crystal, space group, theory, result
lead copper chloride (Pb5Cu2Cl12), C2/m, r²SCAN+rVV10, mean Bader atomic volume of lead 24.4 Å3; mean Bader atomic volume of copper 13.2 Å3; mean Bader atomic volume of chlorine 30.0 Å3
V4GaC2As, P-6m2, r²SCAN, mean Bader atomic volume of vanadium 9.0 Å3; mean Bader atomic volume of gallium 18.6 Å3; mean Bader atomic volume of carbon 11.0 Å3; mean Bader atomic volume of arsenic 17.7 Å3
manganese rhodium germanide (MnRhGe), P6_3/mmc, r²SCAN, mean Bader atomic volume of manganese 11.0 Å3; mean Bader atomic volume of rhodium 17.6 Å3; mean Bader atomic volume of germanium 14.6 Å3
magnesium aluminum antimonide (Mg16Al12Sb), Cm, r²SCAN, mean Bader atomic volume of magnesium 8.3 Å3; mean Bader atomic volume of aluminum 33.7 Å3; mean Bader atomic volume of antimony 41.3 Å3
NaBiCd2Cl8, P2/m, r²SCAN+rVV10, mean Bader atomic volume of sodium 8.8 Å3; mean Bader atomic volume of bismuth 20.3 Å3; mean Bader atomic volume of cadmium 16.1 Å3; mean Bader atomic volume of chlorine 30.9 Å3
La2Pt9Zn intermetallic, Cmmm, r²SCAN, mean Bader atomic volume of lanthanum 20.0 Å3; mean Bader atomic volume of platinum 18.9 Å3; mean Bader atomic volume of zinc 12.0 Å3
C8H18N12, P-1, r²SCAN+rVV10, mean Bader atomic volume of carbon 7.2 Å3; mean Bader atomic volume of hydrogen 5.0 Å3; mean Bader atomic volume of nitrogen 13.6 Å3
BaAg3Au, I4mm, r²SCAN, mean Bader atomic volume of barium 27.1 Å3; mean Bader atomic volume of silver 22.8 Å3; mean Bader atomic volume of gold 27.2 Å3